spinel Tm<sub>2</sub>MgSe<sub>4</sub>(111) surface, terminated by half a plane of Tm, with Mg beneath by r²SCAN+rVV10 -> outward displacement of the outermost Tm atoms relative to the slab centre -0.42 angstrom
theta-Al2O3 in C2/m, Mg on Al's site next to Si on Al's site by HSE06 hybrid DFT -> total spin moment for q = +1 1 Bohr magnetons, total spin moment for q = 0 0 Bohr magnetons, total spin moment for q = -2 0 Bohr magnetons
RbBF<sub>4</sub>(100) surface in Pnma, Rb-terminated, with F beneath, from the bulk band edges by r2SCAN meta-GGA -> valence band maximum below the vacuum level 8.43 eV
wurtzite AlN in P6<sub>3</sub>mc, (v<sub>Al</sub> + O<sub>N</sub>) complex by HSE06 hybrid DFT -> charge-state transition level (0/+) referenced to the VBM 1.18 eV, charge-state transition level (0/+) under the CBM 4.42 eV, charge-state transition level (−/0) referenced to the VBM 1.95 eV, charge-state transition level (−/0) under the CBM 3.65 eV, charge-state transition level (2−/−) referenced to the VBM 2.42 eV, charge-state transition level (2−/−) under the CBM 3.18 eV
Y<sub>5</sub>GaS<sub>9</sub> (yttrium gallium sulfide) in P-1, (001) surface plane, terminated by 2 S, with Y beneath, from the bulk band edges by r²SCAN+rVV10 -> conduction band minimum below the vacuum level 4.14 eV
ordered GeSe<sub>0.875</sub>S<sub>0.125</sub>(001) surface in P-1, terminated by 4 Ge, with 4 Se beneath by r²SCAN+rVV10 -> surface formation energy 0.25 J m-2
In7AlAs8 in F-43m, As on Al's site by DD-RSH-CAM (remark: further charges may be stable) -> charge-state transition level (+/2+) referenced to the VBM 0.24 eV, charge-state transition level (+/2+) under the CBM 0.54 eV, charge-state transition level (0/+) referenced to the VBM 0.54 eV, charge-state transition level (0/+) under the CBM 0.25 eV
baddeleyite-type HfO<sub>2</sub>, (Cu<sub>i</sub> + C<sub>O</sub>) complex by PBE0 (remark: the host may rearrange around C_O–Cu_i(-3); a level of C_O–Cu_i may be missing) -> binding energy E<sub>b</sub> (isolated defects minus complex) for (C<sub>O</sub>-Cu<sub>i</sub>)<sup>3-</sup> formed from C<sub>O</sub><sup>2-</sup> + Cu<sub>i</sub><sup>-</sup> 0.59 eV
SrCaSe2 in P4/nmm, La on Sr's site, in the growth that favours it most by r²SCAN+rVV10 with HSE06 band edges (remark: further charges may be stable) -> formation energy for E<sub>F</sub> in the middle of the band gap -0.81 eV
Cs5FeO4 in P21/c, (100) surface, ending in Cs over O and Cs by r²SCAN+U+rVV10 (remark: The ionisation energy lies outside the usual range, so it may be wrong) -> outward displacement of the outermost Cs atoms relative to the slab centre -0.21 angstrom
Sr3Cr2MoO9 in P-3m1, (01-11) surface, ending in Cr2MoO6 over Sr3O3 and, on the other side, ending in Sr3O3 over Cr2MoO6 by r²SCAN+U -> average surface energy 1.33 J m-2, E − E<sub>VBM</sub> of occupied surface states 0.43 eV, isotropic part of the mean tensile surface stress 2.0 N/m
beta-ZnP2 in P21/c, Ge on P's site, site 4e at 0.08 0.74 0.89, in the growth that favours it most by r²SCAN with HSE06 band edges (remark: further charges may be stable) -> formation energy for E<sub>F</sub> in the middle of the band gap 0.90 eV
Si<sub>2</sub>Se in Cmcm, v<sub>Se</sub> center by r²SCAN+rVV10 with HSE06 band edges -> zero-phonon line (ZPL) for electron capture at q = 0 0.28 eV, Franck–Condon relaxation energy on electron trapping by the 0 charge state 0.19 eV, mean phonon energy E<sub>ph</sub> for capture of an electron by the 0 charge state 31 meV, S (Huang–Rhys, lower bound) for e⁻ capture at q = 0 6.2, classical ΔE<sub>b</sub> for nonradiative electron capture at charge 0 0.01 eV
HgInAsSe in R3m, Nd<sub>Hg</sub> center by r²SCAN+rVV10 with HSE06 band edges (remark: 4f levels left out) -> charge-state transition level (0/+) referenced to the VBM 0.20 eV, charge-state transition level (0/+) under the CBM 0.00 eV
rock-salt HfN, single tin impurity atom by r2SCAN meta-GGA (remark: it replaces Hf; with a chemical potential of -1.16 eV for the replaced atom) -> ΔH<sub>sol</sub> (elemental solute reference) 5.28 eV
K<sub>3</sub>BAs<sub>2</sub> in C2/c, As<sub>i</sub> center by HSE06 hybrid DFT (remark: further charges may be stable) -> charge-state transition level (0/+) referenced to the VBM 0.31 eV, charge-state transition level (0/+) under the CBM 1.80 eV, charge-state transition level (−/0) referenced to the VBM 1.03 eV, charge-state transition level (−/0) under the CBM 1.08 eV